With r2SCAN, we obtain for orthorhombic FeB2 (iron diboride) [#62] (temperature: 300 K) a lattice thermal conductivity (a) of 51 W/(m K), a lattice thermal conductivity (b) of 57 W/(m K) and a lattice thermal conductivity (c) of 52 W/(m K).
With r2SCAN, we obtain for tetragonal PrRhGe3 [#107] an electron phonon coupling lambda of 0.43, a three lowest branches share of lambda of 27 %, a superconducting temperature without 4f moments of 0.41 K, a superconducting temperature anisotropic without 4f moments of 0.48 K, a superconducting temperature by McMillan's formula without 4f moments of 0.48 K and a superconducting temperature by Allen and Dynes formula without 4f moments of 0.49 K.